Task: estimate the result of a mean-field microkinetic model on optB88-vdW//rev-vdW-DF2 (worse than guessing on published processes) for thermal ALD of Ni2Al3 on Al-terminated Ni2Al3(10-11) from NiCp(NO), then Al(CH3)3, then H2 (doses: 10 Pa for 2 s then 100 Pa for 10 s then 100 Pa for 10 s, with 5 s purges) (remark: this model missed its lab check; growth from the precursor alone may be false; the model has no sink for the precursor's carbon, so any that stays limits growth; saturation is unsure, as dense layers rebuild the surface; no growth of Ni2Al3, with solid AlN favoured; that may be false, as this functional puts deposition too far uphill).
Answer: net Al loading per cycle at T = 100 °C 0.00 atoms/nm² and net Ni loading per cycle at T = 100 °C 0.00 atoms/nm²

Task: estimate the result of a mean-field microkinetic model on RPBE//rev-vdW-DF2 (worse than guessing on published processes) for thermal ALD of Al3Ti on Al-terminated Al3Ti(110) from TiCpCl3, then Al(CH3)2Cl, then H2 (doses: 10 Pa for 2 s then 100 Pa for 10 s then 100 Pa for 10 s, with 5 s purges) (remark: this model missed its lab check; the model has no sink for the precursor's carbon, so any that stays limits growth; saturation is unsure, as dense layers rebuild the surface; no growth of Al3Ti, with solid TiC favoured; that may be false, as this functional puts deposition too far uphill).
Answer: net Al loading per cycle at T = 100 °C -0.022 atoms/nm² and net Ti loading per cycle at T = 100 °C 0.00 atoms/nm²

Task: estimate the result of a mean-field microkinetic model on rev-vdW-DF2 (worse than guessing on published processes) for thermal atomic layer deposition of NiAl from Ni(CO)4, followed by Al(CH3)2Cl and then H2, on the mixed Al/Ni-terminated NiAl(110) surface (doses: 10 Pa for 2 s then 100 Pa for 10 s then 100 Pa for 10 s, with 5 s purges) (remark: this model missed its lab check; growth from the precursor alone may be false; the model has no sink for the precursor's carbon, so any that stays limits growth; unlimited, CVD-like growth from an endless supply of gas, off the film's composition, with solid C favoured).
Answer: net Al loading per cycle at T = 400 °C 130 atoms/nm² and net Ni loading per cycle at T = 400 °C 160000 atoms/nm²

Task: estimate the result of a mean-field microkinetic model on optB88-vdW//rev-vdW-DF2 (worse than guessing on published processes) for thermal ALD of CuAl2 on Al/Cu-terminated θ-CuAl2(101) from [Cu(Me-amd)]2, then Al(CH3CH(CH2)CH3)3 (doses: 10 Pa for 2 s then 100 Pa for 10 s, with 5 s purges, Me-amd: N,N'-dimethylacetamidinate) (remark: this model missed its lab check; growth from the precursor alone may be false; the precursor already loosens a ligand as it lands; the model has no sink for the precursor's carbon, so any that stays limits growth; saturation is unsure, as dense layers rebuild the surface; unlimited, CVD-like growth from an endless supply of gas, off the film's composition, with solid C favoured; the amount may depend on the film's assumed reach; the co-reactant alone keeps depositing its own metal).
Answer: net Al loading per cycle at T = 400 °C 2e+06 atoms/nm² and net Cu loading per cycle at T = 400 °C 200 atoms/nm²

Q: What does a mean-field microkinetic model on r2SCAN+rVV10//rev-vdW-DF2 (worse than guessing on published processes) give for thermal ALD of ZrAl3 on Al-terminated D023-ZrAl3(110) from Zr(N(CH3)2)4, then Al(CH3)3 (doses: 10 Pa for 2 s then 100 Pa for 10 s, with 5 s purges) (remark: this model missed its lab check; growth from the precursor alone may be false; the model has no sink for the precursor's carbon, so any that stays limits growth; saturation is unsure, as dense layers rebuild the surface; no growth of ZrAl3, with solid ZrC favoured; that may be false, as this functional puts deposition too far uphill; the amount may depend on the film's assumed reach)?
A: The net Al loading per cycle at T = 200 °C is 0.019 atoms/nm² and the net Zr loading per cycle at T = 200 °C is 0.00 atoms/nm².

Q: What does a mean-field microkinetic model on r2SCAN+rVV10//rev-vdW-DF2 (worse than guessing on published processes) give for thermal ALD of RhAl on Al/Rh-terminated RhAl(110) from RhCp(CO)2, then Al(CH3)3 (doses: 10 Pa for 2 s then 100 Pa for 10 s, with 5 s purges) (remark: this model missed its lab check; the model has no sink for the precursor's carbon, so any that stays limits growth; no growth of RhAl; that may be false, as this functional puts deposition too far uphill)?
A: The net Al loading per cycle at T = 100 °C is 0.00 atoms/nm² and the net Rh loading per cycle at T = 100 °C is 0.00 atoms/nm².

Q: What does a mean-field microkinetic model on rev-vdW-DF2 (worse than guessing on published processes) give for thermal ALD of RuAl on Al/Ru-terminated RuAl(110) from Ru(dmbd)(CO)3, then Al(C2H5)3 (doses: 10 Pa for 2 s then 100 Pa for 10 s, with 5 s purges, dmbd: 2,3-dimethylbutadiene) (remark: this model missed its lab check; the model has no sink for the precursor's carbon, so any that stays limits growth; no growth of RuAl, with solid Al2O3 favoured; that may be false, as this functional puts deposition too far uphill; not yet steady)?
A: The net Al loading per cycle at T = 100 °C is 0.051 atoms/nm² and the net Ru loading per cycle at T = 100 °C is 0.00 atoms/nm².